DFT results

clean (100) surface of TiN, (cyclopentadienyl)tris(dimethylamido)zirconium adsorbed on a full inhibitor layer of aniline (bound by aniline → C6H6N* + ½ H2; 4.5 per nm²), less one molecule per cell,, 1.78 nm² surface unit cell by r²SCAN+rVV10 (remark: not checked against measurements) → energy of molecular adsorption, with negative values meaning bound -0.78 eV
amorphous HfO$_{2}$ with 6.7 OH per 100 Å² of surface, tris(cyclopentadienyl)lanthanum adsorbed on a full inhibitor layer of aniline (bound by aniline + OH* → C6H6N* + H2O; 4.2 per nm²), less one molecule per cell,, 1.19 nm² surface unit cell by ωB97M-V//r²SCAN+rVV10 (remark: not checked against measurements; one patch of a glass that a learned potential made) → energy of molecular adsorption, with negative values meaning bound -1.38 eV
Ru(0001) slab carrying a complete H adlayer in the fcc hollows, MoF6 adsorbed, 1.01 nm² surface unit cell by rev-vdW-DF2//r²SCAN+rVV10 (remark: not checked against measurements; a structure isn't fully relaxed) → energy of molecular adsorption, with negative values meaning bound -0.47 eV
clean tungsten (110) surface, H2 adsorbed on a full inhibitor layer of (dimethylamino)trimethylsilane (bound by SiMe3(NMe2) → SiC5H14N* + ½ H2; 2.0 per nm²), 1.48 nm² surface unit cell by RPBE//r²SCAN+rVV10 (remark: r2SCAN+rVV10 missed its lab check on layers' densities and losses) → energy of molecular adsorption, with negative values meaning bound 0.04 eV
amorphous WO3 with 4.1 OH per nm² (a model of tungsten's native oxide), carrying the product of MoO2(acac)2 → MoO2(acac)* + acac*, H2 adsorbed, 1.46 nm² surface unit cell by optB88-vdW//r²SCAN+rVV10 (remark: not checked against measurements; one patch of a glass that a learned potential made; the precursor's own reaction is doubtful) → energy of molecular adsorption, with negative values meaning bound -0.11 eV
bare NiAl(110), MoO2Cl2 adsorbed on a full inhibitor layer of aniline (bound by aniline → C6H6N* + ½ H2; 4.3 per nm²), 0.92 nm² cell by optB88-vdW//r²SCAN+rVV10 (remark: not checked against measurements; it binds more strongly between the inhibitors) → energy of molecular adsorption, with negative values meaning bound -0.48 eV
Si(100)-(2×1) with one Si–NH$_{2}$ and one Si–H per dimer and all Si–NH$_{2}$ sites along the same edge of the row, bis(cyclopentadienyl)ruthenium adsorbed, 1.18 nm² surface unit cell by optB88-vdW//r²SCAN+rVV10 (remark: not checked against measurements) → energy of molecular adsorption, with negative values meaning bound -0.78 eV
amorphous SiO2 with 4.1 OH per nm², dicarbonyl(cyclopentadienyl)cobalt adsorbed on a full inhibitor layer of (dimethylamino)trimethylsilane (bound by SiMe3(NMe2) + H* → SiC3H9* + C2H7N; 2.8 per nm²), less one molecule per cell,, 1.45 nm² cell by ωB97M-V//r²SCAN+rVV10 (remark: not checked against measurements; one patch of a glass that a learned potential made; the slab has a lower form) → energy of molecular adsorption, with negative values meaning bound -0.69 eV
clean iridium (111) surface, bis(ethylcyclopentadienyl)ruthenium adsorbed on a full inhibitor layer of (dimethylamino)trimethylsilane (bound by SiMe3(NMe2) → SiC5H14N* + ½ H2; 1.9 per nm²), less one molecule per cell,, 1.59 nm² surface unit cell by rev-vdW-DF2//r²SCAN+rVV10 (remark: not checked against measurements) → energy of molecular adsorption, with negative values meaning bound -1.12 eV
bare Mo(110), MoF6 adsorbed on a full inhibitor layer of ethanol (bound by EtOH → C2H5O* + ½ H2; 5.9 per nm²), less one molecule per cell,, 1.54 nm² cell by r²SCAN+rVV10 (remark: not checked against measurements; the inhibitors move aside, over an unknown barrier; the reference layer relaxed to a lower form) → energy of molecular adsorption, with negative values meaning bound -4.14 eV
amorphous InGaZnO$_{4}$ with 6.9 OH per 100 Å² of surface, tricarbonyl(trimethylenemethane)ruthenium adsorbed on a full inhibitor layer of aniline (bound by aniline + OH* → C6H6N* + H2O; 4.3 per nm²), less one molecule per cell,, 1.16 nm² surface unit cell by optB88-vdW//r²SCAN+rVV10 (remark: not checked against measurements; one patch of a glass that a learned potential made; the slab has a lower form) → energy of molecular adsorption, with negative values meaning bound -0.90 eV
clean copper (111) surface, bis(cyclopentadienyl)dimethylhafnium adsorbed on a full inhibitor layer of butanethiol (bound by BuSH → C4H9S* + ½ H2; 6.1 per nm²), 1.48 nm² surface unit cell by optB88-vdW//r²SCAN+rVV10 (remark: not checked against measurements) → energy of molecular adsorption, with negative values meaning bound -0.63 eV